compound  space group  system  method  density of states within about 0.4 eV of the Fermi energy [states/eV per atom]
Ti<sub>5</sub>As<sub>3</sub>  P6<sub>3</sub>/mcm, hexagonal  neutral Ti vacancy defect (5-fold site), 32 atoms/cell  r²SCAN  0.742
filled skutterudite YFe<sub>4</sub>P<sub>12</sub>  -  -  BEEF-vdW  0.549